wurtzite GaN with 33.3% Sc on the cation sublattice (film orientation (0001), -2% biaxial strain, single quasi-random Ga₃₂Sc₁₆N₄₈ supercell, lowest unconstrained path located for switching 48 formula units) was studied in PBEsol (remark: not checked against measurements), where its switching barrier E_b equals 86.6 meV per formula unit. Mn on Ta's site in theta-TaN (P-6m2) was studied in r²SCAN (remark: not checked against measurements), where its lowest eigenvalue of the elastic dipole tensor (positive for lattice expansion) equals -9.3 eV, its intermediate eigenvalue of the elastic dipole tensor (positive for lattice expansion) equals -2.6 eV and its P_1 (elastic dipole principal values ordered P_1 ≥ P_2 ≥ P_3, positive for dilatation of the crystal) equals -2.6 eV.